DFT results

tetragonal Co4Zn [I4/m], at 12 GPa | r2SCAN | net spin moment 1.36 μB/atom
orthorhombic In4AuSb2As3 [Imm2] | PBEsol | volume per atom 29.6 Å³ per atom
trigonal ordered Sc0.5Ga0.5N [P3m1], -3% uniaxial strain along [1-100] | HLE17 | computed smallest direct gap 2.755 eV
tetragonal ScGaAl2N4 [P-42m], -4.5% uniaxial strain along [001], other dimensions held | HSE06+BSE | n at 589 nm including e–h interaction 2.429
monoclinic RbK2InCl4 [P2/m] | HSE06 | softest optical mode frequency at q = 0 (negative if unstable) 25.10 cm-1
tetragonal SrPbCu4O4 [I-4m2] | WC (remark: doubtful: the cell and its end members may not have kept one structure) | formation energy referenced to the I41/amd phases of SrCu2O2 and PbCu2O2 -11.48 meV/atom
orthorhombic Ag2PS3 [Imm2], on the lattice of Ag2AsS3 | MACE-MPA-0 (machine-learned potential) | softest optical mode frequency at q = 0 (negative if unstable) -114.5 cm-1
orthorhombic Ba4Pd4Te3Se [Imm2], +2% biaxial strain in the (010) plane | HSE06 | computed bandgap 0.56 eV
tetragonal BaIrGe3 [I4mm] | HSE06 (remark: doubtful: it includes the strain energy of another functional's geometry) | enthalpy of formation -0.57 eV per atom
monoclinic In2GaAlP3Sb [Cm], +2% biaxial strain in the (001) plane, other dimensions held | PBEsol | computed bandgap 0.20 eV
theta-MnN, +3% uniaxial strain along [110] | EV93 | net spin moment 0.00 μB/atom
PbSi3CGe3 [Pmm2] | r2SCAN | softest optical mode frequency at q = 0 (negative if unstable) 80.76 cm-1
tetragonal BaPdSiGe2 [I4mm] | PET-OMat-S (machine-learned potential) | bulk modulus 67 GPa
GeSiO4 [Cmmm], +1.6% biaxial strain in the (010) plane | MN12-SX | computed smallest direct gap 4.811 eV
monoclinic Ca2P2O7 [C2/m] | DD-RSH-CAM | computed bandgap 9.67 eV [measured: Ca2P2O7 (phase not stated): optical gap 8.3 eV]
HgN2 [C2/m] | AM05 | average electron effective mass 0.17 m_e